Simulation summary

Q: What does transition-state theory on optB88-vdW//r2SCAN+rVV10 give for trihydrido(trimethylamine)aluminium adsorbed on a full inhibitor layer of butanethiol (bound by BuSH → C4H9S* + ½ H2; 5.6 per nm²), less one molecule per cell, on bare TiN(100) (1.78 nm² cell) (remark: not checked against measurements; its electronic state is in doubt; the adsorbed precursor has a lower state, perhaps behind a barrier; the reference layer relaxed to a lower form; with estimated vibrations)?
A: The log10 of the molecular desorption rate constant in s⁻¹ at 150 °C is 11.6 and the log10 of the molecular desorption rate constant in s⁻¹ at 250 °C is 12.6.